1. tetragonal SnFCl in P4/nmm: vdW-DF2 lowest optical-branch frequency at the BZ center (negative for an imaginary mode) 32.03 cm^-1
2. cubic double perovskite Sr2ZnMoO6: PET-MAD-S 1.6 (machine-learned potential) lowest optical-branch frequency at the BZ center (negative for an imaginary mode) -134.7 cm^-1
3. orthorhombic CsPbClI2 in Pmmm: PET-OMAD-S (machine-learned potential) lowest optical-branch frequency at the BZ center (negative for an imaginary mode) -39.75 cm^-1
4. hexagonal TaPbSe2 in P-6m2: SevenNet-0 (machine-learned potential) lowest optical-branch frequency at the BZ center (negative for an imaginary mode) 17.57 cm^-1